Li2C2N2SeS (P1), P1 order with 56% unlike pairs / PBEsol (remark: doubtful: the cell isn't fully relaxed) / ΔE relative to the Pm configuration: -0.226 meV per atom